{"compound": "amorphous SiO2 with 4.1 OH per nm²", "system": "surface O atom (bonded to H and Si, and to Hf of the adsorbate; 0.3 Å below the adsorbate-free surface's top heavy atom) beside the adsorbed product of the step (O)2HfCl2* + H2O → (O)2HfCl(OH)* + HCl (earlier: HfCl4 binds at O-H and loses Cl as HCl, then the grafted group loses Cl as HCl to another O-H), coverage 0.69 per nm²", "method": "r2SCAN on r2SCAN+rVV10 geometries", "remark": "one small patch, and a learned potential made the glass; the surface is metastable, as it has a lower form; the product may have lower forms", "initial-state Bader charge of O (no core hole) [e]": -1.51, "Bader charge on core-ionised O, counting the hole's positive charge [e]": -0.90}